- Pb in #225: RPBE (remark: the lattice has imaginary phonons at 295 K in one or more functionals) unit-cell edge length a 5.1057 Å [measured: a = 4.939 Å (fcc, 293 K)]
- layered hexagonal (held flat) ZnO with Mg on 33.3% of the cation sites, clamped to the wurtzite phase's (0001) plane at +2% biaxial strain, one quasi-random Zn32Mg16O48 cell: DFT (PBEsol) (remark: not checked against measurements) cell parameter a 3.310 Å, c lattice parameter 4.590 Å
- (100)-oriented TiO2/ZrO2 superlattice in the rutile structure, 1 and 1 cation planes in turn, stress-free, space group Cmc21, the ideal rutile cell's axes: DFT-LDA (remark: not checked against measurements) lattice parameter along the a axis 4.681 Å, unit-cell edge length b 4.681 Å, unit cell parameter c 3.119 Å, volume per formula unit 34.16 Å³, maximum deviation from 90° of the angles between lattice vectors 1.4 degrees
- sphalerite-structure Al0.67Sc0.33N:B (4.17 at.% of cations), σ = 0, single SQS configuration, Al30Sc16B2N48: DFT (PBEsol) (remark: not checked against measurements) cell parameter a 4.501 Å
- polar orthorhombic (Pca21) Hf0.5Zr0.5O2 with La on 12.5% of the cation sites and compensating vacancies on 3.12% of the O sites, (111) film at +2% biaxial strain, one quasi-random Hf14Zr14La4O62 cell: DFT-LDA (remark: not checked against measurements; the polar phase is strongly distorted) cell parameter a 5.247 Å, cell parameter b 5.115 Å, c lattice parameter 5.151 Å
- wurtzite AlN with Si on 2.08% of the cation sites and C on 2.08% of the anion sites, σ = 0, single SQS configuration, Al47SiCN47: HSE06 hybrid DFT (remark: not checked against measurements) cell parameter a 3.105 Å, c lattice parameter 4.969 Å
- germanium-doped ZrO2 in the polar Pca2_1 phase, Ge on 6.25% of cation sites, (111) film, biaxial strain ε = +2%, one quasi-random cation arrangement in a Zr30Ge2O64 cell: DFT (PBEsol) (remark: not checked against measurements; the polar phase is strongly distorted) cell parameter a 5.329 Å, cell parameter b 5.064 Å, c lattice parameter 5.076 Å
- titanium-doped ZrO2 in the polar Pca2_1 phase, Ti on 6.25% of cation sites, σ = 0, single SQS configuration, Zr30Ti2O64: r²SCAN+rVV10 (remark: not checked against measurements) cell parameter a 5.264 Å, cell parameter b 5.040 Å, c lattice parameter 5.068 Å
- Ba2N in #166: r2SCAN meta-GGA (remark: without dispersion, so weakly bound layers or chains may lie too far apart) lattice parameter a (hexagonal setting) 4.010 Å, lattice parameter c (hexagonal setting) 22.970 Å
- polar orthorhombic ZrO2 (space group Pca2_1) with 3.12% of the cations replaced by La and 3.12% by Ta, σ = 0, single SQS configuration, Zr30LaTaO64: DFT-LDA (remark: not checked against measurements) cell parameter a 5.223 Å, cell parameter b 5.033 Å, c lattice parameter 5.047 Å
- wurtzite-structure Ga0.75Sc0.25N with 16.7% of its cation sites occupied by In, σ = 0, single SQS configuration, Ga28Sc12In8N48: DFT (PBEsol) (remark: not checked against measurements) cell parameter a 3.324 Å, c lattice parameter 5.292 Å
- perovskite SrTiO3 with 1 Mg for Ti and 1 O vacancy in 8 formula units, lowest arrangement found, stress-free, space group P1, pseudocubic axes a ≤ b ≤ c: DFT (PBEsol) (remark: not checked against measurements) lattice parameter along the a axis 3.884 Å, unit-cell edge length b 3.894 Å, unit cell parameter c 3.907 Å, volume per formula unit 59.10 Å³, average bond angle at anions shared by neighboring octahedra 171.2 degrees
- (001)-oriented TiO2/SiO2 superlattice in the rutile structure, 1 and 3 cation planes in turn, stress-free, space group Cmmm, the ideal rutile cell's axes a ≤ b: r²SCAN+rVV10 (remark: not checked against measurements) lattice parameter along the a axis 4.278 Å, unit-cell edge length b 4.278 Å, unit cell parameter c 2.751 Å, volume per formula unit 25.18 Å³, maximum deviation from 90° of the angles between lattice vectors 1.0 degrees
- wurtzite Al0.75Sc0.25N with Ga on 8.33% of the cation sites, stress-free, one quasi-random Al32Sc12Ga4N48 cell: r2SCAN meta-GGA cell parameter a 3.227 Å, c lattice parameter 5.039 Å
- planar-constrained hexagonal h-Al0.67Sc0.33N with 8.33% of the cations replaced by Y, in-plane lattice fixed to that of wurtzite (0001) at +2% biaxial strain, one Al28Sc16Y4N48 special quasirandom structure: r²SCAN+rVV10 (remark: not checked against measurements) cell parameter a 3.393 Å, c lattice parameter 4.482 Å
- wurtzite-structure AlN with 33.3% of its cation sites occupied by In, (0001) film, biaxial strain ε = -1%, one quasi-random cation arrangement in an Al32In16N48 cell: DFT-LDA (remark: not checked against measurements) cell parameter a 3.187 Å, c lattice parameter 5.229 Å